Q: What does r2SCAN+rVV10 with HSE06 band edges give for Sn on the Se site in monoclinic As₂Se₃ (space group P2₁/c, No. 14) (on the 4e site with 2 As neighbours at a mean 2.41 Å, with the pure elements as reservoirs) (remark: not checked against measurements)?
A: The formation energy for E_F in the middle of the band gap is 1.21 eV and the thermodynamically stable charge state at E_F = E_VBM + E_g/2 is 0.00 e.

Task: estimate the rev-vdW-DF2 with HSE06 band edges result for a H interstitial defect in cubic La₂O₃ (space group Ia-3, No. 206) (with the pure elements as reservoirs) (remark: a lower state may be missing; not checked against measurements).
Answer: formation energy for E_F in the middle of the band gap -0.01 eV and thermodynamically stable charge state at E_F = E_VBM + E_g/2 1 e

Q: What does r2SCAN+rVV10 with HSE06 band edges give for Zn on the Mo site in molybdenite (MoS₂) (space group P6₃/mmc, No. 194) (with the pure elements as reservoirs) (remark: not checked against measurements)?
A: The formation energy for E_F in the middle of the band gap is 4.93 eV and the thermodynamically stable charge state at E_F = E_VBM + E_g/2 is -1 e.

Q: What does rev-vdW-DF2 with HSE06 band edges give for Sn on the Zn site in ZnO (with the pure elements as reservoirs) (remark: not checked against measurements)?
A: The formation energy for E_F in the middle of the band gap is -0.29 eV and the thermodynamically stable charge state at E_F = E_VBM + E_g/2 is 2 e.

Task: estimate the r2SCAN+rVV10 with HSE06 band edges result for Zn on the Mo site in 2H-MoSe₂ (with the pure elements as reservoirs) (remark: not checked against measurements).
Answer: formation energy for E_F in the middle of the band gap 4.07 eV and thermodynamically stable charge state at E_F = E_VBM + E_g/2 -1 e

Task: estimate the HSE06 hybrid DFT result for Ga on the Zr site in Pb₂ZrTiO₆ (space group R3m, No. 160) (with the pure elements as reservoirs) (remark: a hybrid suits this metal reservoir poorly; not checked against measurements).
Answer: formation energy for E_F in the middle of the band gap 5.31 eV, thermodynamically stable charge state at E_F = E_VBM + E_g/2 -1 e, E_f(q = +1, E_F = E_VBM) 6.68 eV and E_f(q = -1, E_F = E_VBM) 7.28 eV

Task: estimate the rev-vdW-DF2 with HSE06 band edges result for N on the O site in tetragonal PbTiO₃ (on the 2c site with 2 Ti neighbours at a mean 1.97 Å, with the pure elements as reservoirs) (remark: not checked against measurements).
Answer: formation energy for E_F in the middle of the band gap 3.97 eV and thermodynamically stable charge state at E_F = E_VBM + E_g/2 -1 e

Q: What does HSE06 hybrid DFT give for P on N's site in Si2ON2 (space group Cmc21) (with the pure elements as reservoirs) (remark: not checked against measurements)?
A: The formation energy for E_F in the middle of the band gap is 4.09 eV, the thermodynamically stable charge state at E_F = E_VBM + E_g/2 is 0.00 e, the E_f(q = +1, E_F = E_VBM) is 3.29 eV, the E_f(q = 0, E_F = E_VBM) is 4.09 eV and the E_f(q = -2, E_F = E_VBM) is 15.53 eV.

Q: What does HSE06 hybrid DFT give for a Li interstitial defect in ZrO₂ (space group P4₂/nmc, No. 137) (with the pure elements as reservoirs) (remark: a lower state may be missing; not checked against measurements)?
A: The formation energy for E_F in the middle of the band gap is -0.96 eV, the thermodynamically stable charge state at E_F = E_VBM + E_g/2 is 1 e, the E_f(q = +1, E_F = E_VBM) is -3.83 eV and the E_f(q = 0, E_F = E_VBM) is 1.88 eV.

Task: estimate the HSE06 hybrid DFT result for Er on the In site in InAl₇N₈ (space group Cm, No. 8) (an ordered alloy, with the pure elements as reservoirs) (remark: the guest's 4f shell is frozen; not checked against measurements).
Answer: formation energy for E_F in the middle of the band gap -2.20 eV, thermodynamically stable charge state at E_F = E_VBM + E_g/2 0.00 e, E_f(q = +1, E_F = E_VBM) -2.44 eV and E_f(q = 0, E_F = E_VBM) -2.20 eV

Q: What does HSE06 hybrid DFT give for Sn on the In site in ZnInGaO₄ (space group R3m, No. 160) (with the pure elements as reservoirs) (remark: not checked against measurements)?
A: The formation energy for E_F in the middle of the band gap is -1.02 eV, the thermodynamically stable charge state at E_F = E_VBM + E_g/2 is 1 e and the E_f(q = +1, E_F = E_VBM) is -2.54 eV.

Q: What does rev-vdW-DF2 with HSE06 band edges give for Hf on the Mg site in MgAl₂O₄ spinel (with the pure elements as reservoirs) (remark: not checked against measurements)?
A: The formation energy for E_F in the middle of the band gap is 0.28 eV and the thermodynamically stable charge state at E_F = E_VBM + E_g/2 is 2 e.

Task: estimate the r2SCAN+rVV10 with HSE06 band edges result for Ir on the In site in InP (with the pure elements as reservoirs) (remark: not checked against measurements).
Answer: formation energy for E_F in the middle of the band gap 2.00 eV and thermodynamically stable charge state at E_F = E_VBM + E_g/2 1 e

Q: What does r2SCAN with HSE06 band edges give for an Au interstitial defect in bixbyite In₂O₃ (space group Ia-3, No. 206) (with the pure elements as reservoirs) (remark: a lower state may be missing; not checked against measurements)?
A: The formation energy for E_F in the middle of the band gap is 3.22 eV and the thermodynamically stable charge state at E_F = E_VBM + E_g/2 is 1 e.

Task: estimate the HSE06 hybrid DFT result for P on the Ti site in tausonite (SrTiO₃) (with the pure elements as reservoirs) (remark: a hybrid suits this metal reservoir poorly; not checked against measurements).
Answer: formation energy for E_F in the middle of the band gap 3.60 eV, thermodynamically stable charge state at E_F = E_VBM + E_g/2 1 e and E_f(q = +1, E_F = E_VBM) 1.93 eV

Task: estimate the r2SCAN with HSE06 band edges result for Y on the Hf site in monoclinic HfO₂ (space group P2₁/c, No. 14) (with the pure elements as reservoirs) (remark: not checked against measurements).
Answer: formation energy for E_F in the middle of the band gap 0.84 eV and thermodynamically stable charge state at E_F = E_VBM + E_g/2 -1 e

Task: estimate the r2SCAN with HSE06 band edges result for interstitial C in zinc-blende AlP (space group F-43m) (with the pure elements as reservoirs) (remark: a lower state may be missing; not checked against measurements).
Answer: formation energy for E_F in the middle of the band gap 4.32 eV and thermodynamically stable charge state at E_F = E_VBM + E_g/2 0.00 e

Task: estimate the HSE06 hybrid DFT result for a Cl interstitial defect in rhombohedral BaTiO₃ (space group R3m, No. 160) (with the pure elements as reservoirs) (remark: a lower state may be missing; the guest may have taken a host atom's site; not checked against measurements).
Answer: formation energy for E_F in the middle of the band gap 3.64 eV, thermodynamically stable charge state at E_F = E_VBM + E_g/2 1 e, E_f(q = +1, E_F = E_VBM) 1.50 eV and E_f(q = -1, E_F = E_VBM) 7.13 eV

Q: What does r2SCAN with HSE06 band edges give for H on the N site in InN (with the pure elements as reservoirs) (remark: an unsure finite-size correction; not checked against measurements)?
A: The formation energy for E_F in the middle of the band gap is -0.10 eV and the thermodynamically stable charge state at E_F = E_VBM + E_g/2 is 2 e.

Task: estimate the r2SCAN+rVV10 with HSE06 band edges result for a F interstitial defect in cristobalite-like GeSe₂ (space group I-42d, No. 122) (with the pure elements as reservoirs) (remark: a lower state may be missing; not checked against measurements).
Answer: formation energy for E_F in the middle of the band gap -1.84 eV and thermodynamically stable charge state at E_F = E_VBM + E_g/2 -1 e

Task: estimate the rev-vdW-DF2 with HSE06 band edges result for Cd on the Al site in GaAl₇N₈ (space group Cm, No. 8) (an ordered alloy, on the 2a site with 4 N neighbours at a mean 1.90 Å, with the pure elements as reservoirs) (remark: not converged with the cell's size; not checked against measurements).
Answer: formation energy for E_F in the middle of the band gap 4.91 eV and thermodynamically stable charge state at E_F = E_VBM + E_g/2 -1 e

Task: estimate the HSE06 hybrid DFT result for Pd on the Si site in 4H-SiC (space group P6₃mc, No. 186) (on the 2b site with 4 C neighbours at a mean 1.89 Å, with the pure elements as reservoirs) (remark: a hybrid suits this metal reservoir poorly; not checked against measurements).
Answer: formation energy for E_F in the middle of the band gap 5.60 eV, thermodynamically stable charge state at E_F = E_VBM + E_g/2 -1 e, E_f(q = +2, E_F = E_VBM) 4.37 eV, E_f(q = +1, E_F = E_VBM) 4.75 eV, E_f(q = 0, E_F = E_VBM) 5.69 eV and E_f(q = -1, E_F = E_VBM) 7.17 eV

Task: estimate the HSE06 hybrid DFT result for a Cu interstitial defect in GaSb (with the pure elements as reservoirs) (remark: an unsure finite-size correction; a lower state may be missing; not checked against measurements).
Answer: formation energy for E_F in the middle of the band gap 1.30 eV, thermodynamically stable charge state at E_F = E_VBM + E_g/2 1 e and E_f(q = +1, E_F = E_VBM) 0.86 eV

Task: estimate the rev-vdW-DF2 with HSE06 band edges result for Sn on the Ga site in GaP (with the pure elements as reservoirs) (remark: not checked against measurements).
Answer: formation energy for E_F in the middle of the band gap 1.39 eV and thermodynamically stable charge state at E_F = E_VBM + E_g/2 1 e